Simulation summary

Si (space group Fd-3m), S on Si's site at the 30° Shockley partial, Burgers vector 1/6⟨112⟩, line along ⟨110⟩, glide plane (111), core structure: glide set, with its core atoms paired along the line, one defect per 15.4 Å of line | HSE06 on r2SCAN geometries (remark: the same calculation in r2SCAN missed its lab check) | defect–dislocation interaction energy, attraction counted as positive, Fermi energy 0.16 eV above the valence band edge: 0.27 eV | defect–dislocation interaction energy, attraction counted as positive, Fermi energy 1.11 eV above the valence band edge: 1.42 eV
SiC (space group P63mc), Ni on Si's site at the C core of the Frank partial of vacancy type, 4H polytype, Burgers vector 1/4[0001], line along ⟨11-20⟩, fault plane (0001), lowest core structure found, one defect per 12.3 Å of line | DFT (r2SCAN) (remark: this method missed its lab check in Si; the core shifts or is rebuilt, so it depends on the defects' spacing) | segregation energy from the bulk (charge state -1) to the dislocation core (charge state 0), Fermi level at mid-gap, sign chosen so that positive means attraction: 2.14 eV | segregation energy to the dislocation for charge state +1, sign chosen so that positive means attraction: 3.00 eV | segregation energy to the dislocation for charge state 0, sign chosen so that positive means attraction: 2.68 eV | segregation energy to the dislocation for charge state -1, sign chosen so that positive means attraction: 1.83 eV
Ge (space group Fd-3m), interstitial F at the perfect screw dislocation, Burgers vector 1/2⟨110⟩, line along ⟨110⟩, core structure: glide set, reconstructed with a double period, one defect per 16.1 Å of line | DFT (r2SCAN) (remark: this method missed its lab check in Si) | segregation energy to the dislocation for charge state -1, sign chosen so that positive means attraction: 0.54 eV
BP (space group F-43m), N on P's site at the P core of the 30° Shockley partial, Burgers vector 1/6⟨112⟩, line along ⟨110⟩, glide plane (111), core structure: glide set, with its core atoms paired along the line, one defect per 12.8 Å of line | dielectric-dependent r2SCAN hybrid on r2SCAN geometries (remark: the same calculation in r2SCAN missed its lab check in Si; includes the potential of a charged line, which depends on the cell) | segregation energy from the bulk (charge state 0) to the dislocation core (charge state -1), Fermi level at mid-gap, sign chosen so that positive means attraction: 1.09 eV